Simulation summary

Crystal	Symmetry	Case	Theory	Result
AuCsTe2Zn	Cmme, orthorhombic	-	DFT (r2SCAN)	lattice parameter a 6.705 Å; b 14.57 Å; lattice parameter c 7.192 Å
Bi2Ge3O9	P6_3/m, hexagonal	Zn replacing Bi (Zn_Bi), site fraction 1/4	DFT (r2SCAN)	lattice parameter a 6.929 Å; lattice parameter c 10.04 Å; average distance from the impurity site to the 3 nearest atoms 1.917 Å; volume change per atom -0.719 %